Computed values

With PBEsol, we obtain for GeSi₇ [R3] a DOS within ~0.2 eV of EF of 0.104 states/eV per atom.

Calculations on In3As2Sb [P3m1] with PBEsol yield a bulk modulus B0 of 50 GPa.

With LDA, we obtain for Au2Ag3Pd3 [P4mm] an average volume per atom of 15 Å³/atom.

With LDA, we obtain for V₂CoSe₄ [C2/m] (+1% uniaxial strain along [100]) a DOS within ~0.2 eV of EF of 0.768 states/eV per atom, a ΔE vs. the undeformed cell of 0.919 meV atom⁻¹ and a uniaxial stress (+ tensile, − compressive) of 1.758 GPa.

With PBEsol, we obtain for SiGe [Pm] a theoretical Eg (direct) of 0.520 eV.

With LDA, we obtain for Si₄C₃Ge [P3m1] an average volume per atom of 13 Å³/atom.

With PBEsol, we obtain for Hf2Ni [I4/mcm] a mass per unit volume of 13.33 g/cm³, an average nearest-neighbor distance of 2.657 Å, a lattice parameter along the a axis of 6.349 Å, a unit-cell edge length c of 5.139 Å and a Hf-site bond length averaged over the 15 nearest neighbours of 3.093 Å. Experimentally, it has a = 6.405, c = 5.252 Å.

With LDA, we obtain for TiTaSi4 [F222] (+2% biaxial strain in the (010) plane) a DOS within ~0.2 eV of EF of 0.271 states/eV per atom, a ΔE vs. the undeformed cell of 16.69 meV atom⁻¹ and a mean in-plane stress σ∥ (positive = tensile) of 9.311 GPa.

With SevenNet-l3i5+D3(BJ) (machine-learned potential), we obtain for cubic potassium bismuthide (remark: without LO-TO splitting) a highest Γ-point phonon frequency of 113 1/cm.

With r2SCAN, we obtain for RuIrSi4 [R-3m] a DOS within ~0.2 eV of EF of 0.366 states/eV per atom.

With PET-OMat-S (machine-learned potential), we obtain for Ti₂CaS₄ [Imma] a θD from elastic constants of 387.9 K.

With PBEsol, we obtain for Mg₆PAs₃ [R-3m] a conduction-band effective mass of 0.10 m0.

Calculations on TaNbCSi [R3m] with MACE-MPA-0 (machine-learned potential) yield an average volume per atom of 14 Å³/atom.

With PBE, we obtain for a 2D sheet of GaInS₂ (-2% biaxial strain in its plane) a conduction-band effective mass of 0.23 m0.

With r2SCAN, we obtain for TaHf2VC2 [Cm] (on the lattice of TaNb2VC2) a DOS within ~0.2 eV of EF of 0.814 states/eV per atom.

Calculations on Ti₂HfN₃ [P2/m] with PBEsol yield a DOS within ~0.4 eV of EF of 0.411 states/eV per atom.